At the DFT (r2SCAN) level, orthorhombic Ag3PdNi4 [Fmmm] (remark: doubtful: it includes the strain energy of another functional's geometry) shows a formation energy referenced to the Fmmm phases of Pd5Ag3 and Ni5Ag3 of 14.53 meV atom⁻¹.